DFT results

a Σ3(111) grain boundary in Mo with S in hole 1; LDA (CP2K, on a learned potential's structure, grid ry: 600, mesh ang: 28, transmission mesh ang: 130); specific resistance: 1.065 fΩ m²